DFT results

SbSeO, Pb substituting for Sb in a sheet, 1 in 10 by MACE-MPA-0 (machine-learned potential) → energy of substitution -0.3 eV
In2PAs in P3m1, no. 156, Te incorporated on the P sublattice (site 3 of 4), 1-in-12 replacement by HSE → theoretical maximum bandgap in the neighbourhood of the Fermi energy 0.495 eV, theoretical energy gap between occupied and unoccupied states 0.000 eV
LiZrPtGa in F-43m, (110) surface, 6.7 Å film by r²SCAN → γ_surf 1.7 J/m^2
MnPt2Zn8(010) in Immm, no. 71, 10.5 Å thick film by r²SCAN+rVV10 (remark: not the ground state) → γ_surf 1.2 J/m^2